Computed values

- rhombohedral Sn$_{3}$Ge$_{2}$SiN$_{8}$ (R3m, No. 160), neutral germanium vacancy (6-fold site), 56-atom cell, from the pure elements: LDA (remark: doubtful: it includes the strain energy of another functional's geometry) defect formation energy 6.38 eV